According to r²SCAN+D3(BJ), a two-dimensional (2D) nanosheet of CaMgSbI (bilayer, 180° twist, I on top of Ca) has a CBM depth below vacuum of 3.55 eV.

At the rev-vdW-DF2 level, a two-dimensional (2D) nanosheet of CdBr2 (parallel-stacked bilayer, Br on top of Br) shows a CBM depth below vacuum of 4.39 eV.

At the vdW-DF-C09 level, a two-dimensional (2D) nanosheet of LuOBr (parallel bilayer, Br-on-Lu stacking) shows a CBM depth below vacuum of 3.45 eV.

At the HSEsol level, a two-dimensional (2D) nanosheet of SiP (two monolayers stacked with a 180° twist, phosphorus over hollow sites) shows a CBM depth below vacuum of 4.42 eV.

At the rev-vdW-DF2 level, a two-dimensional (2D) nanosheet of ZrSeHI (parallel bilayer, Se-on-H stacking) (remark: doubtful) shows a CBM depth below vacuum of 2.89 eV.

At the r²SCAN+D3(BJ) level, a two-dimensional (2D) nanosheet of Po3Bi2 (two monolayers stacked with a 180° twist, polonium above polonium) shows a CBM depth below vacuum of 4.38 eV.

At the HSE06+D3 level, a two-dimensional (2D) nanosheet of BSe (two monolayers stacked with a 180° twist, selenium over hollow sites) shows a CBM depth below vacuum of 2.73 eV.

According to r²SCAN+rVV10, a two-dimensional (2D) nanosheet of CaTlSCl (parallel bilayer, Tl-on-S stacking) (remark: doubtful) has a CBM depth below vacuum of 6.03 eV.

At the HSE06+D3 level, a sheet of GaAlSeS (two layers, turned 180°, Se over S) (remark: doubtful) shows a CBM depth below vacuum of 3.21 eV.

According to rVV10, a two-dimensional (2D) nanosheet of GeP (bilayer, 180° twist, P on top of Ge) (remark: doubtful) has a CBM depth below vacuum of 4.95 eV.